First-principles data

With DFT-r2SCAN, we obtain for orthorhombic Ag$_{2}$IrSc$_{3}$ (Cmmm) a real part of the dielectric constant at a wavelength of 633 nm of -3.6 and an ε$_{2}$ at 633 nm of 9.1.
Calculations on tetragonal SnYb$_{2}$Ge$_{2}$ (P4/mbm) with DFT-r2SCAN yield a real part of the dielectric constant at a wavelength of 633 nm of 1.9 and an ε$_{2}$ at 633 nm of 24.
With DFT-r2SCAN, we obtain for tetragonal Ag$_{4}$CuSc$_{5}$ (P4/mmm) a real part of the dielectric constant at a wavelength of 633 nm of -2.3 and an ε$_{2}$ at 633 nm of 6.5.
Calculations on rhombohedral Y$_{2}$CTe (R$\bar{3}$m) with DFT-r2SCAN yield a real part of the dielectric constant at a wavelength of 633 nm of 9.8 and an ε$_{2}$ at 633 nm of 9.3.
Calculations on cubic Pt$_{2}$Sr$_{2}$O$_{7}$ (Fd$\bar{3}$m) with DFT-r2SCAN yield a real part of the dielectric constant at a wavelength of 633 nm of 5.3 and an ε$_{2}$ at 633 nm of 1.8.
Calculations on tetragonal Ru$_{2}$NbCa (P4/mmm) with DFT-r2SCAN yield a real part of the dielectric constant at a wavelength of 633 nm of 7.5 and an ε$_{2}$ at 633 nm of 23.
Calculations on Cu15Si4 (I-43d) with DFT-r2SCAN yield a real part of the dielectric constant at a wavelength of 633 nm of -4.6 and an ε$_{2}$ at 633 nm of 16.
With DFT-r2SCAN, we obtain for tetragonal PtNi$_{2}$Hf$_{2}$ (P4/mbm) a real part of the dielectric constant at a wavelength of 633 nm of -1.7 and an ε$_{2}$ at 633 nm of 16.
Calculations on orthorhombic AgK$_{3}$Te$_{4}$ (Immm) with r²SCAN+rVV10 yield a real part of the dielectric constant at a wavelength of 633 nm of -1.6 and an ε$_{2}$ at 633 nm of 4.6.
Calculations on tetragonal Ag$_{3}$Mg (I4/mmm) with DFT-r2SCAN yield a real part of the dielectric constant at a wavelength of 633 nm of -17 and an ε$_{2}$ at 633 nm of 1.8.
Calculations on orthorhombic SnZnCuTi (Pmmm) with DFT-r2SCAN yield a real part of the dielectric constant at a wavelength of 633 nm of 7.8 and an ε$_{2}$ at 633 nm of 19.
Calculations on Y6Pd2In (Immm) with DFT-r2SCAN yield a real part of the dielectric constant at a wavelength of 633 nm of -3.7 and an ε$_{2}$ at 633 nm of 17.
With DFT-r2SCAN, we obtain for tetragonal Al$_{4}$Pd$_{3}$La$_{2}$Si (P$\bar{4}$m2) a real part of the dielectric constant at a wavelength of 633 nm of -3.0 and an ε$_{2}$ at 633 nm of 19.
Calculations on Ba2AuIn2 (Amm2) with DFT-r2SCAN yield a real part of the dielectric constant at a wavelength of 633 nm of -2.4 and an ε$_{2}$ at 633 nm of 11.
With DFT-r2SCAN, we obtain for orthorhombic Zn$_{2}$ScGe$_{2}$ (Cmcm) a real part of the dielectric constant at a wavelength of 633 nm of -2.3 and an ε$_{2}$ at 633 nm of 31.
With DFT-r2SCAN, we obtain for monoclinic GaCuMgCa (C2/m) a real part of the dielectric constant at a wavelength of 633 nm of -12 and an ε$_{2}$ at 633 nm of 17.
Calculations on tetragonal Ru$_{5}$TiSc$_{2}$Si$_{2}$ (P4/mbm) with DFT-r2SCAN yield a real part of the dielectric constant at a wavelength of 633 nm of 14 and an ε$_{2}$ at 633 nm of 21.
With DFT-r2SCAN, we obtain for monoclinic PtSc$_{2}$Si (P2$_{1}$/m) a real part of the dielectric constant at a wavelength of 633 nm of -0.86 and an ε$_{2}$ at 633 nm of 20.
With DFT-r2SCAN, we obtain for tetragonal ZnNi$_{2}$MnN (P4/mmm) a real part of the dielectric constant at a wavelength of 633 nm of 1.9 and an ε$_{2}$ at 633 nm of 14.
Calculations on B2 MgSc (Pm$\bar{3}$m) with DFT-r2SCAN yield a real part of the dielectric constant at a wavelength of 633 nm of -3.2 and an ε$_{2}$ at 633 nm of 18.
With DFT-r2SCAN, we obtain for orthorhombic Ga₄NiEr (#63) a real part of the dielectric constant at a wavelength of 633 nm of -3.2 and an ε$_{2}$ at 633 nm of 28.
Calculations on Sc5SnSe4 (I4/m) with DFT-r2SCAN yield a real part of the dielectric constant at a wavelength of 633 nm of 5.1 and an ε$_{2}$ at 633 nm of 9.7.
With DFT-r2SCAN, we obtain for monoclinic SnGa$_{3}$Au$_{7}$ (C2/m) a real part of the dielectric constant at a wavelength of 633 nm of -13 and an ε$_{2}$ at 633 nm of 26.
With DFT-r2SCAN, we obtain for RuB2-type OsB$_{2}$ a real part of the dielectric constant at a wavelength of 633 nm of 9.9 and an ε$_{2}$ at 633 nm of 26.
With DFT-r2SCAN, we obtain for orthorhombic Zn$_{9}$Cu$_{2}$Y$_{3}$ (Immm) a real part of the dielectric constant at a wavelength of 633 nm of -11 and an ε$_{2}$ at 633 nm of 18.
Calculations on monoclinic BiGaAu$_{4}$ (C2/m) with DFT-r2SCAN yield a real part of the dielectric constant at a wavelength of 633 nm of -14 and an ε$_{2}$ at 633 nm of 25.
With DFT-r2SCAN, we obtain for orthorhombic YLa$_{4}$C$_{10}$ (Fmmm) a real part of the dielectric constant at a wavelength of 633 nm of -5.1 and an ε$_{2}$ at 633 nm of 0.88.
Calculations on orthorhombic InZr$_{4}$N$_{2}$ (Cmcm) with DFT-r2SCAN yield a real part of the dielectric constant at a wavelength of 633 nm of 0.34 and an ε$_{2}$ at 633 nm of 17.
Calculations on tetragonal Ni$_{2}$YAs$_{2}$ (P4/nmm) with DFT-r2SCAN yield a real part of the dielectric constant at a wavelength of 633 nm of 2.9 and an ε$_{2}$ at 633 nm of 16.
Calculations on rhombohedral Pt$_{8}$LaCa$_{3}$ (R3m) with DFT-r2SCAN yield a real part of the dielectric constant at a wavelength of 633 nm of -3.6 and an ε$_{2}$ at 633 nm of 20.
With DFT-r2SCAN, we obtain for tetragonal InZnRh$_{2}$ (P4/mmm) a real part of the dielectric constant at a wavelength of 633 nm of -0.44 and an ε$_{2}$ at 633 nm of 20.
With DFT-r2SCAN, we obtain for TiCoGa (P-62m) a real part of the dielectric constant at a wavelength of 633 nm of 10 and an ε$_{2}$ at 633 nm of 32.